With HSE03, we obtain for the (110) facet of monoclinic OsSbTe (P2₁/c, no. 14) (8.9 Å film) (remark: doubtful: it includes the strain energy of another functional's geometry) a surface energy per unit area of 1.60 J/m2.
Calculations on the (10-11) surface of Ti2Ta (P6/mmm) (4.5 Å film) with PET-MAD-S 1.6 (machine-learned potential) (remark: doubtful: the cells may differ in a second way, such as a distortion that only some of them made, so their differences needn't come from the stated change) yield a surface energy per unit area of 2.26 J/m2.